{"compound": "Mg3Pb2SiCl18", "system": "nanosheet", "method": "r2SCAN", "nearest-neighbor distance averaged over all atoms [Å]": 2.424, "thickness excluding van der Waals radii [Å]": 2.960, "cell length a [Å]": 10.95, "average nearest-neighbor distance at the 6-coordinate Mg site [Å]": 2.497}
{"compound": "NaPSeTe", "space_group": "P3m1", "system": "using the NaAsSeTe cell parameters", "method": "PBEsol", "nearest-neighbor distance averaged over all atoms [Å]": 2.600, "average nearest-neighbor distance at the 4-coordinate P site [Å]": 2.625}
{"compound": "O3-NaRuO2", "system": "under uniaxial strain of -4.5% in the [0001] direction, other dimensions fixed", "method": "PBE", "nearest-neighbor distance averaged over all atoms [Å]": 2.144, "shortest bond length from O to its first coordination sphere [Å]": 2.084, "maximum distance from O to its first-shell neighbors [Å]": 2.084}
{"compound": "In2Ga2AlP5", "space_group": "Cm", "system": "ε_biax = +2% in the (010) plane, all other strains zero", "method": "PBEsol", "nearest-neighbor distance averaged over all atoms [Å]": 2.425, "shortest bond length from P to its first coordination sphere [Å]": 2.377, "maximum distance from P to its first-shell neighbors [Å]": 2.588}
{"compound": "Hg2SeTe", "space_group": "R3m", "system": "using the Cd2SeTe cell parameters", "method": "PBEsol", "nearest-neighbor distance averaged over all atoms [Å]": 2.683, "average nearest-neighbor distance at the 4-coordinate Hg site [Å]": 2.727}
{"compound": "SnSeTe", "space_group": "P3m1", "system": "on the lattice of ZrSeTe", "method": "PBE+D3(BJ)", "nearest-neighbor distance averaged over all atoms [Å]": 2.807, "average nearest-neighbor distance at the 6-coordinate Sn site [Å]": 2.843}
{"compound": "CdMnCl4", "system": "nanosheet, in-plane strain: +1.2%, biaxial", "method": "PBEsol", "nearest-neighbor distance averaged over all atoms [Å]": 2.546, "thickness excluding van der Waals radii [Å]": 2.794, "shortest bond length from Mn to its first coordination sphere [Å]": 2.526, "maximum distance from Mn to its first-shell neighbors [Å]": 2.539}
{"compound": "MgZn2O3", "space_group": "Cmc21", "system": "+3% biaxial strain in the (001) plane, other dimensions held", "method": "PBEsol", "nearest-neighbor distance averaged over all atoms [Å]": 2.013, "shortest bond length from Zn to its first coordination sphere [Å]": 2.010, "maximum distance from Zn to its first-shell neighbors [Å]": 2.023}
{"compound": "Y2Ni3AsCl", "space_group": "R3m", "system": "using the Y2Ni3PCl cell parameters", "method": "PBE", "nearest-neighbor distance averaged over all atoms [Å]": 2.460, "average nearest-neighbor distance at the 3-coordinate As site [Å]": 2.331}
{"compound": "GeZrO4", "space_group": "P21/m", "system": "using the HfZrO4 cell parameters", "method": "PBE", "nearest-neighbor distance averaged over all atoms [Å]": 1.882, "average nearest-neighbor distance at the 4-coordinate Ge site [Å]": 1.853}
{"compound": "NiAgIn", "space_group": "P3m1", "system": "on the lattice of NiCuIn", "method": "PBEsol", "nearest-neighbor distance averaged over all atoms [Å]": 2.486, "average nearest-neighbor distance at the 14-coordinate Ag site [Å]": 2.853}
{"compound": "Al3FeCo2Ni2", "space_group": "I4mm", "system": "under uniaxial strain of +1.6% in the [100] direction, other dimensions fixed", "method": "PBEsol", "nearest-neighbor distance averaged over all atoms [Å]": 2.440, "shortest bond length from Co to its first coordination sphere [Å]": 2.415, "maximum distance from Co to its first-shell neighbors [Å]": 2.885}